{"formula": "bare Ge(100), with buckled dimers (p(2×2))", "case": "surface Ge atom (bonded to 2 Ge, and to 2 O of the adsorbate; 0.7 Å below the adsorbate-free surface's top heavy atom; one of 2 alike) beside reacted O2 (split into 2 × O (on Ge)), coverage 0.78 per nm²", "xc": "r2SCAN+rVV10", "remark": "other products may be lower", "shortest bond length Ge-Ge [Å]": 2.46, "longest bond length Ge-Ge [Å]": 2.57, "shortest bond length Ge-O (to the adsorbate) [Å]": 1.81, "longest bond length Ge-O (to the adsorbate) [Å]": 1.97}